Crystal  Space group  Case  Theory  Remark  Result  measured
molybdenum diphosphide  Cmc2₁, no. 36  -  PBEsol  -  atomic volume 14 Å³ per atom  -
tetragonal thallium monosulfide  I4/mcm, no. 140  Cd atom occupying a Tl lattice site (Cd(Tl)) (4-fold site), 1-in-16 replacement  PET-OMat-S (machine-learned potential)  -  ΔE_sub -0.3 eV  -
V₅Mo₃  P4/mmm, no. 123  (110) surface plane, film thickness 4.3 Å  HSE06  -  computed E_gap 0.0 eV  -
BaCaMn₂O₅  P4/mmm, no. 123  neutral Ca-on-Mn antisite (Ca(Mn)), periodic cell with 36 atoms  BEEF-vdW  not the ground state  density of states within about 0.4 eV of the Fermi energy 0.170 states/eV per atom; near-EF spin polarization 76.41 %; net spin magnetic moment per cell 27 Bohr magnetons; maximum local spin moment 3.602 Bohr magnetons  -
Zn2Sn2PSb3  C2  Cu substituting for Zn, 1 in 8  HSE06  -  computed largest gap near EF 0.473 eV; computed energy gap between occupied and unoccupied states 0.000 eV  -
Ta₄Mo₃  R3m, no. 160  (112̄0) surface plane, film thickness 4.5 Å  PBEsol  -  electron work function 4.6 eV  -
Hf2Ti2Al3  Cmmm  neutral Hf-on-Ti antisite, 28-atom cell  r2SCAN  -  largest host-atom relaxation distance 0.092 Å  -
V₂IrRh₅  Amm2, no. 38  -  PBEsol  -  transverse sound velocity vt of the polycrystalline aggregate 3.564 km/s; Debye temperature from elastic constants 498.8 K  -
niobium(V) oxide  P1̄, no. 2  -  mBEEF  -  computed E_gap 2.7 eV  Nb2O5 (phase not stated): band gap = 3.4 eV (n-type)
BiSbAs₂  R3m, no. 160  Sn atom occupying a Sb lattice site (Sn(Sb)), 1-in-7 replacement  HSE06+D3(BJ)  -  ΔE_sub -0.4 eV  -
Nb₂MoWSe₈  Pm, no. 6  -  rev-vdW-DF2  -  density of states within about 0.4 eV of the Fermi energy 0.427 states/eV per atom; NbMoSe₄–NbWSe₄ mixing energy (R3m endmembers as reference) -0.969 meV per atom  -
δ′-niobium nitride  P6₃/mmc, no. 194  Lu atom occupying a Nb lattice site (Lu(Nb)), 1-in-18 replacement  HSE06  -  density of states within about 0.4 eV of the Fermi energy 0.212 states/eV per atom  -